Crystal & Space group & System & Functional & Work function [eV] \\
\hline
Ge2 Ir1 La1 Mg1 & I$\bar{4}$m2 & (100) face, 10.4 Å film & r²SCAN & 3.71 \\